First-principles data

monoclinic Ag₂CuO (No. 12) by DFT (r2SCAN) -> ΔEf -0.16 eV per atom
Sc2BiSbO6 (R3) by DFT (r2SCAN) -> ΔEf -2.58 eV per atom
trigonal In₂Ni₃ (No. 164) by DFT (r2SCAN) -> ΔEf -0.03 eV per atom
tetragonal AlCo₄Ti₅ (No. 123) by DFT (PBEsol) -> ΔEf -0.40 eV per atom
monoclinic Pd₅Ag₃ (No. 12), C2/m chemical order, 54% hetero-pairs by hybrid DFT (HSE06) (remark: doubtful: it includes the strain energy of another functional's geometry) -> ΔEf -0.08 eV per atom
orthorhombic Ir₃SiO₈ (No. 71) by DFT (r2SCAN) -> ΔEf -1.35 eV per atom
monoclinic Pt₆Ru₂Cr (No. 12) by MACE-MPA-0 (machine-learned potential) (remark: not the ground state) -> ΔEf -0.02 eV per atom
cubic TaSr₆O₈ (No. 225) by SevenNet-l3i5 (machine-learned potential) -> ΔEf -2.74 eV per atom
Sr2Ti2As2OF2 (I4/mmm) by TPSS (remark: doubtful: it includes the strain energy of another functional's geometry) -> ΔEf -2.44 eV per atom
MgGeO2 (I4mm) by r2SCAN+D3(BJ) -> ΔEf -1.95 eV per atom
tetragonal NiCo₂HfGe₂ (No. 115) by DFT (PBEsol) -> ΔEf -0.18 eV per atom
monoclinic W₂GeSi₃ (No. 8) by DFT (r2SCAN) -> ΔEf -0.18 eV per atom